Simulation summary

EuFe2Br8 (C2/m) | r²SCAN+U+rVV10 shifted to the HSE06 gap | calculated absorption threshold measured from the band-gap energy 0.00 eV | photon energy hν at the 10 per micron onset of direct absorption 1.25 eV | ideal solar cell efficiency for a 0.5 μm thick absorber with direct absorption only 26.2 %
CeEuOS2 (P4/nmm, no. 129) | r2SCAN meta-GGA | magnetization M 1.40 μB/atom
La3Pt4Ge6 (P21/m) | r2SCAN meta-GGA | plasma energy 3.47 eV | Fermi-surface rms average of v_F 4.94 ×10⁵ m/s | electrical resistivity times electron MFP 21.7 ×10⁻¹⁶ Ω m² | lowest free-carrier plasma energy 2.15 eV | Drude plasma energy (maximum over directions) 4.63 eV | product of bulk resistivity and mean free path (ρ_0λ) along the optimal axis 12.7 ×10⁻¹⁶ Ω m²
YbPd2Ge2 (I4/mmm) | r2SCAN meta-GGA | small-sphere absorption in water over the 400–700 nm range 28 μm²/μm³ | small-sphere absorption in water over the 700–1350 nm range 6.0 μm²/μm³
V3C (Cmcm, no. 63) | r2SCAN meta-GGA | Bader volume averaged over V sites 10.7 Å3 | Bader volume averaged over C sites 10.7 Å3
Cu3Se2S (Cc) | r2SCAN meta-GGA | occupation n_3d per Cu atom 9.5 | occupied Cu 3d band centre relative to E_F -2.69 eV | occupation n_4p per Se atom 4.7 | occupied Se 4p band centre relative to E_F -3.16 eV | occupation n_3p per S atom 4.9 | occupied S 3p band centre relative to E_F -3.68 eV
Y2CrO5 (Pnma, no. 62) | r²SCAN+U | mean atomic volume 13.1 Å3/atom
TlCo3O6 (C2/m, no. 12) | r²SCAN+U shifted to the HSE06 gap | n (λ = 589 nm, E at 6° to a) 2.73 | RI at 589 nm (along b) 2.75 | n (λ = 589 nm, E nearly ⊥ ab) 2.99